DFT results

compound  space group  case  method  remark  result
Ni2Al3  No. 164  aluminum atoms randomly occupying nickel lattice sites, 15% of Ni sites, equivalent to 6.0 per 100 total lattice sites  DFT-PBEsol  -  N(E_F) 0.23 states/(eV atom)
RhSi  No. 62  atomic site-swapping disorder, chemical long-range order 0.90 on a scale from 0 for random to 1 for ordered  LDA on PBEsol geometries  a cell changed shape, which a film might not allow  N(E_F) 0.36 states/(eV atom); energy per atom relative to the perfect crystal 0.130 eV/atom
Pt  No. 225  free-standing [110] nanowire (d = 1.95 nm), periodic cell containing 55 atoms  RPBE on rescaled PBEsol geometries  -  N(E_F) 2.12 states/(eV atom)
TiSi2  No. 63  titanium atoms randomly occupying silicon lattice sites, 5% of Si sites, equivalent to 3.0 per 100 total lattice sites  DFT-PBEsol  -  N(E_F) 0.33 states/(eV atom)